## ring cleavage of surface-bound cyclo[CCCHCHCCHCHCH] to give the open-chain species CHCHCCCHCHCCH* on Rh(100)
harmonic transition-state theory on optB88-vdW//rev-vdW-DF2 results
remark: the same calculation in rev-vdW-DF2 missed its lab check on barriers
log₁₀ of the forward rate constant kf (s⁻¹) at 200 °C: 4.7
log₁₀ of the forward rate constant kf (s⁻¹) at 300 °C: 6.3
log₁₀ of the forward rate constant kf (s⁻¹) at 400 °C: 7.4
log₁₀ of the backward rate constant kb (s⁻¹) at 300 °C: -4.8

## Al(CH3)3(ads) → Al(CH3)2(ads) + CH3(ads) on Cl-covered Mo(110), initial Cl coverage 5.3 atoms nm⁻², periodic surface cell of 1.12 square nanometres
harmonic transition-state theory on optB88-vdW//rev-vdW-DF2 results
remark: the same calculation in rev-vdW-DF2 missed its lab check on clean surfaces' barriers; an adsorbed state may be short-lived; the layer rearranges into a higher form than its reference, and a lower one may exist; may be too fast, as any rise to the separated fragments isn't counted
log₁₀ of the forward rate constant kf (s⁻¹) at 200 °C: 12.2
log₁₀ of the forward rate constant kf (s⁻¹) at 300 °C: 12.5
log₁₀ of the forward rate constant kf (s⁻¹) at 400 °C: 12.7

## HCOOH(a) → HCOO(a) + H(a) on Ru(0001) precovered with 1.3 2,3-dimethylbutadiene/nm², 1.59 nm² cell, dmbd: 2,3-dimethylbutadiene
harmonic transition-state theory on RPBE//rev-vdW-DF2 results
log₁₀ of the forward rate constant kf (s⁻¹) at 200 °C: 11.4
log₁₀ of the forward rate constant kf (s⁻¹) at 300 °C: 11.7
log₁₀ of the forward rate constant kf (s⁻¹) at 400 °C: 12.0
log10 kb (s⁻¹ per site, unit coverages) at 300 °C: 4.0

## reaction Ir(EtCp)(chd)* → Ir(cyclo[CH2CHCHCHCHCH])(EtCp)* + H* on Ir(211) precovered with 7.7 CO per nm², 1.82 nm² cell, chd: 1,3-cyclohexadiene
harmonic transition-state theory on optB88-vdW//rev-vdW-DF2 results
remark: the same calculation in rev-vdW-DF2 missed its lab check on clean surfaces' barriers; an adsorbate's ring lies on the surface, and has nearly left its metal; may be too fast, as any rise to the separated fragments isn't counted
log₁₀ of the forward rate constant kf (s⁻¹) at 200 °C: 7.8
log₁₀ of the forward rate constant kf (s⁻¹) at 300 °C: 8.7
log₁₀ of the forward rate constant kf (s⁻¹) at 400 °C: 9.3